Relaxed structures from a DFT study of the gas-phase ligand exchange Rh(acac)(cod) + SiH2I2 → Rh(cod)I + SiH2IOC(CH3)(CHC(CH3)(O)); acac: acetylacetonate, cod: 1,5-cyclooctadiene

They can include metastable forms and fragments. Learned potentials proposed many of the starting structures.

The products' complex (13 C, 21 H, 2 I, 2 O, 1 Rh and 1 Si atoms, singlet), relaxed in ωB97X-D3(BJ):
40
pbc="F F F"
Rh 1.286 -0.435 0.622
C -2.091 1.037 -0.557
H -3.099 1.108 -0.131
H -1.769 2.015 -0.946
H -1.368 0.728 0.216
C -2.015 0.031 -1.653
O -0.838 -0.048 -2.218
C -3.097 -0.724 -2.077
H -4.054 -0.625 -1.568
C -2.99 -1.531 -3.224
C -4.174 -2.237 -3.807
H -5.112 -1.948 -3.318
H -4.02 -3.322 -3.689
H -4.226 -2.029 -4.886
O -1.88 -1.688 -3.843
C 0.413 0.279 2.428
H -0.624 -0.073 2.431
C 1.39 -0.691 2.709
H 1.028 -1.705 2.909
C 2.797 -0.415 3.193
H 2.792 -0.21 4.28
H 3.375 -1.342 3.057
C 3.48 0.722 2.418
H 4.571 0.582 2.449
H 3.288 1.695 2.894
C 3.022 0.759 0.968
H 3.769 0.446 0.23
C 1.967 1.559 0.501
H 1.976 1.817 -0.564
C 1.113 2.467 1.362
H 0.248 2.778 0.755
H 1.664 3.395 1.604
C 0.613 1.774 2.639
H -0.341 2.225 2.953
H 1.31 1.939 3.473
I -0.502 -2.377 0.465
Si -0.225 -1.369 -3.128
H -0.129 -2.747 -2.646
H 0.352 -0.953 -4.413
I 2.1 -0.884 -1.89
